r²SCAN on HSE06 geometries predicts that B on C's site in 3C-SiC (F-43m) (3C polytype, charge +1, spin 1, about C3v symmetry, nucleus: B with 4 Si at 1.93 to 2.02 Å, part of the defect and with the most spin) (remark: the ground state is unsure; in a test radical the isotropic part was over 25% off the all-electron value) has an a<sub>iso</sub>(¹¹B) of 25.9 MHz and an A<sub>dip</sub>(¹¹B) (A∥ = A<sub>iso</sub> + 2A_dip) of -10.0 MHz. DD-PBE0 on HSE06 geometries gives a vacancy of B in h-BN (P63/mmc) (at the measured lattice, charge -1, spin 1, about D3h symmetry, nucleus: B with 3 N at 1.44 to 1.45 Å, 3.77 Å from the atom with the most spin, mean of 6 alike) an a<sub>iso</sub>(¹¹B) of 2.39 MHz, an A<sub>dip</sub>(¹¹B) (A∥ = A<sub>iso</sub> + 2A_dip) of 0.45 MHz, an e²qQ/h for ¹¹B of 3.72 MHz and an atomic spin population (Voronoi partitioning) of 0.003 electrons. DD-PBE0 on HSE06 geometries predicts that B on Si's site next to C on Si's site in beta-Si3N4 (P63/m) (charge 0, spin 1/2, about C1 symmetry, nucleus: B with 4 N at 1.56 to 1.80 Å, part of the defect, 4.08 Å from the atom with the most spin) has an a<sub>iso</sub>(¹¹B) of -0.03 MHz, an A<sub>dip</sub>(¹¹B) (A∥ = A<sub>iso</sub> + 2A_dip) of 0.30 MHz, an e²qQ/h for ¹¹B of 1.61 MHz and an atomic spin population (Voronoi partitioning) of 0.000 electrons. r²SCAN on HSE06 geometries gives B on Si's site next to B on Si's site in α-quartz SiO2 (P3221) (charge -1, spin 1/2, about C1 symmetry, nucleus: B with 4 O at 1.43 to 1.59 Å, part of the defect, 1.59 Å from the atom with the most spin) (remark: in a test radical the isotropic part was over 25% off the all-electron value) an a<sub>iso</sub>(¹¹B) of -17.5 MHz and an A<sub>dip</sub>(¹¹B) (A∥ = A<sub>iso</sub> + 2A_dip) of 2.89 MHz. PBEsol on HSE06 geometries predicts that the (Ga<sub>Si</sub> + B<sub>Si</sub>) complex in diamond cubic Si (No. 227) (charge -1, spin 1/2, about C3v symmetry, nucleus: B with 3 Si at 2.05 Å and 1 Ga at 2.32 Å, part of the defect and with the most spin) (remark: probably depends on the cell's size) has an a<sub>iso</sub>(¹¹B) of 9.87 MHz, an A<sub>dip</sub>(¹¹B) (A∥ = A<sub>iso</sub> + 2A_dip) of 7.60 MHz, an e²qQ/h for ¹¹B of 0.78 MHz and an atomic spin population (Voronoi partitioning) of 0.127 electrons.